Calculated properties

DD-r2SCANH with spin-orbit coupling run on Cs₂Ga₂O(AsO₄)₂ in P1̄, no. 2 finished: energy by which the lowest direct gap exceeds the band gap with the DD-r2SCANH functional = 0.02 eV
Boltzmann equation in PET-MAD, on a structure that the potential relaxed and DFT didn't run on InN in Pbam, no. 55, temperature: 300 finished: MLIP-predicted mean relative line width of the phonon modes at 300 K from the Peierls-Boltzmann equation = 0.36 %, coherence fraction κC/κL at 300 K (MLIP, BTE) = 0.29 %, fraction of the scattering of heat-carrying phonons arising from four-phonon (4ph) processes at 300 K in a Boltzmann transport calculation with a machine learning interatomic potential (MLIP) = 6.6 %, phonon mean free path at 50% cumulative lattice thermal conductivity at 300 K (BTE, machine-learning potential) = 263.7 nm
DFT-r2SCAN run on AlWSiON3 in P3m1 finished: bulk modulus K = 98 GPa
DFT-r2SCAN run on ScAlO3 in R3m finished: electronic dielectric permittivity εel (r2SCAN meta-GGA) = 3.75